Computed values

Formula & Method & Remark & Result \\
\hline
hexagonal WC(11$\bar{2}$0) with an orthorhombic SrSn(010) overlayer & r2SCAN+rVV10 & - & work of separation 2.23 J/m²; shortest distance across 2.58 Å; contact potential -2.59 eV \\
rhombohedral Bi$_4$Te$_3$(01$\bar{1}$5) with a CsCl-type TbMg(110) overlayer & r2SCAN+rVV10 & this method failed a lab check: work of separation & work of separation 1.94 J/m² \\